DFT results

HSE06 run on rock-salt SrS [Fm-3m], +0.8% uniaxial strain along [111] finished: computed bandgap energy = 3.46 eV; vs lab value: unstrained SrS (rock salt, Fm-3m): band gap 4.3 eV (indirect)